Calculated properties

Ag4SiS4 (C2, No. 5) / HSE06 / calculated smallest direct gap: 1.78 eV / calculated band gap in the presence of spin-orbit coupling: 1.34 eV
yttrium niobium oxide (Y3NbO7) (P-1, No. 2) / GW (G0W0@r2SCAN) / calculated smallest direct gap: 5.06 eV / quasiparticle weight at the valence band maximum: 0.77 / Z(CBM): 0.79 / calculated band gap in the presence of spin-orbit coupling: 4.99 eV / calculated minimum direct band gap with spin-orbit coupling: 5.05 eV
NpHIBr (R3m, No. 160) / HSE06 / calculated smallest direct gap: 3.28 eV
calcium gallium neptunium chloride (CaGaNpCl6) (P-31c, No. 163) / r2SCAN+U / calculated smallest direct gap: 2.88 eV / calculated band gap in the presence of spin-orbit coupling: 2.72 eV
lithium actinium iridium oxide (LiAcIrO5) (C2/c, No. 15) / HSE06 / calculated smallest direct gap: 1.76 eV
SrRe2O8 (strontium perrhenate) (P-3m1, No. 164) / HSE06 / calculated smallest direct gap: 5.51 eV / calculated band gap in the presence of spin-orbit coupling: 5.49 eV / calculated minimum direct band gap with spin-orbit coupling: 5.49 eV
MnSO4 (F-43m) / r2SCAN+U / calculated smallest direct gap: 5.14 eV
C14H13Cl2NO3 (P-1, No. 2) / HSE06 / calculated smallest direct gap: 3.31 eV / calculated band gap in the presence of spin-orbit coupling: 3.31 eV
lanthanum magnesium gallium selenide (La3MgGaSe7) (P63, No. 173) / HSE06 / calculated smallest direct gap: 3.06 eV / calculated band gap in the presence of spin-orbit coupling: 2.66 eV / calculated minimum direct band gap with spin-orbit coupling: 2.96 eV
cesium potassium thallium chloride (CsKTl2Cl8) (I-4, No. 82) / HSE06 / calculated smallest direct gap: 3.79 eV / calculated band gap in the presence of spin-orbit coupling: 3.77 eV / calculated minimum direct band gap with spin-orbit coupling: 3.77 eV
cesium thallium telluride (Cs3TlTe4) (Immm, No. 71) / HSE06 / calculated smallest direct gap: 0.83 eV / calculated band gap in the presence of spin-orbit coupling: 0.56 eV / calculated minimum direct band gap with spin-orbit coupling: 0.68 eV
UO2F2 (uranyl fluoride) (R-3m, No. 166) / HSE06 / calculated smallest direct gap: 5.00 eV / calculated band gap in the presence of spin-orbit coupling: 4.50 eV / calculated minimum direct band gap with spin-orbit coupling: 4.50 eV
triclinic magnesium pyrovanadate / HSE06 / calculated smallest direct gap: 4.34 eV / calculated band gap in the presence of spin-orbit coupling: 4.31 eV
TlCoCl3 (thallium cobalt trichloride) (P63/mmc, No. 194) / HSE06 / calculated smallest direct gap: 4.24 eV / calculated band gap in the presence of spin-orbit coupling: 4.21 eV
CsGdHgTe3 (Cmcm) / HSE06 / calculated smallest direct gap: 1.75 eV / calculated band gap in the presence of spin-orbit coupling: 1.54 eV
radium strontium nitride (Ra2SrN2) (P-3m1, No. 164) / HSE06 / calculated smallest direct gap: 0.44 eV / calculated band gap in the presence of spin-orbit coupling: 0.00 eV